When a two-dimensional crystal of PoBiBr (P3m1) (2 monolayers) is calculated with MS2 (remark: doubtful), the CBM depth below vacuum is 3.8 eV.
When the (100) surface of HgGeSe (P21/m) (7.9 Å film) is calculated with HSE06, the CBM depth below vacuum is 3.8 eV.
We ran LDA on the (010) surface of In3Ga2As3Sb2 (Imm2) (8.7 Å film) and found that its CBM depth below vacuum is 4.3 eV.
When the (11-20) surface of Na2Li2SrP2 (R-3m) (8.8 Å film) is calculated with SCAN+rVV10, the CBM depth below vacuum is 2.4 eV.
We ran LDA on the Cu2GeS3 (110) surface (Cmc21) (d_slab = 11.1 Å) and found that its CBM depth below vacuum is 4.6 eV.
When the Rb2Cs2OAt2 (100) surface (I4/mmm) (d_slab = 11.3 Å) is calculated with r²SCAN+D4, the CBM depth below vacuum is 1.5 eV.
When a two-dimensional crystal of HgCa2Br6 (C2/m) (4 monolayers) is calculated with LDA, the CBM depth below vacuum is 5.4 eV.
When a neutral v(Se) center (next to 1 As) in a sheet of AsSe2 (30-atom supercell) is calculated with PBEsol, the CBM depth below vacuum is 4.1 eV.
When the B3NPAs (010) surface (Cm) (d_slab = 5.9 Å) is calculated with HSE06, the CBM depth below vacuum is 3.9 eV.
We ran r2SCAN on a two-dimensional crystal of Te2SeO7 and found that its CBM depth below vacuum is 4.8 eV.
When the Ca5SrS6 (010) surface (C2/m) (d_slab = 6.0 Å) is calculated with vdW-DF3-opt1, the CBM depth below vacuum is 3.0 eV.
We ran r²SCAN+D3(BJ) on the Al3PAsSb (110) surface (C2221) (d_slab = 11.0 Å) and found that its CBM depth below vacuum is 4.1 eV.